According to HSE06 ΔSCF on r2SCAN+rVV10 geometries, a B atom (in BCl2; bonded to 2 Cl, and to O of the surface) of reacted BCl3 (split into BCl2 (on O and Zn) and Cl (on Zn)) on pristine (10-10)-oriented slab of wurtzite-phase ZnO (0.75 nm⁻² coverage) (remark: not checked against measurements; other products may be lower; less sure, as electrons probably drifted into a level that the hole pulls down) has a XPS chemical shift of B 1s vs. B bonded to 3 Cl in BCl3(g) of -1.36 eV.

At the r2SCAN ΔSCF level, a defect pair of the H interstitial and a B atom occupying a Si lattice site in hafnon (HfSiO4) (charge 0, atom: B with 3 O at 1.39 to 1.41 Å, part of the defect) (remark: such values missed their lab check, which had only other elements) shows a B 1s BE shift referenced to the boron-on-silicon defect with charge -1 of 0.47 eV, an initial-state term of ΔE_B(B 1s) (reference: B on the Si site, defect charge -1) of 0.34 eV and a final-state relaxation contribution to the B 1s BE shift (reference: B on the Si sublattice at charge -1) of 0.13 eV.

According to r2SCAN ΔSCF on r2SCAN+rVV10 geometries, a B atom (in B2H5; bonded to 3 H and B, and to 2 Pd of the surface; one of 2 alike) of reacted B2H6 (split into B2H5 (on Pd) and H (on Pd)) on clean Pd(111) (0.95 nm⁻² coverage) (remark: not checked against measurements; other products may be lower) has a work-function-corrected B 1s BE shift (adsorbate-free surface Φ added) relative to B bonded to 4 H and B in gas-phase B2H6 of -2.82 eV, a B 1s BE shift due to initial-state effects (reference: B attached to 4 H and one other B in an isolated B2H6 molecule, after addition of the work function of the surface without adsorbate) of 1.04 eV and a screening contribution to the B 1s binding energy shift with respect to B bound to 4 H and B in gaseous B2H6 (adsorbate-free surface work function added) of -3.86 eV.

At the PBEsol ΔSCF on r2SCAN+rVV10 geometries level, a B atom (in B2H6; bonded to 4 H) of reacted B2H6 (rearranged) on bare (100) face of MgO (0.71 nm⁻² coverage) (remark: not checked against measurements; other products may be lower) shows a B 1s CLS vs. the B site with 4 H and one B as bonded neighbors in gas-phase B2H6 of -3.71 eV.

At the PBEsol ΔSCF on r2SCAN geometries level, a defect pair of a vanadium atom occupying a Si lattice site and a B atom occupying a C lattice site in 4H-SiC (4H polytype, charge 0, on the C site with 4 Si at 1.89 Å and the Si site with 4 C at 1.88 to 1.89 Å, atom: B with 1 V at 1.94 Å and 3 Si at 1.95 Å, part of the defect) (remark: such values missed their lab check, which had only other elements) shows a B 1s BE shift referenced to the boron-on-silicon defect with charge -1 of -2.70 eV.

At the PBEsol ΔSCF on r2SCAN geometries level, B on Be's site next to interstitial H in wurtzite BeO in P63mc (charge 0, atom: B with 1 H at 1.14 Å and 3 O at 1.51 to 1.52 Å, part of the defect) (remark: such values missed their lab check, which had only other elements) shows a B 1s BE shift referenced to the boron-on-beryllium defect with charge +1 of -2.29 eV.

According to PBEsol ΔSCF on r2SCAN geometries, Cu on B's site in cubic BAs in F-43m (charge -2, atom: B with 4 As at 2.05 to 2.08 Å, 3.4 Å from the defect) (remark: such values missed their lab check, which had only other elements; one k-point can split like atoms by about 0.3 eV) has a B 1s XPS chemical shift relative to the defect-free host of -0.86 eV.

At the PBEsol ΔSCF on r2SCAN+rVV10 geometries level, a B atom (bonded to 3 F, and to O of the surface) of intact adsorbed BF3 on clean monoclinic HfO2(001) surface (0.95 nm⁻² coverage) (remark: not checked against measurements; the surface is metastable, as it has a lower form; partly dissociated, with a bond stretched by over 18%; at best metastable, as a reacted form is lower; a bond of the surface opens) shows a XPS chemical shift of B 1s vs. B bonded to 3 F in BF3(g) of -2.77 eV.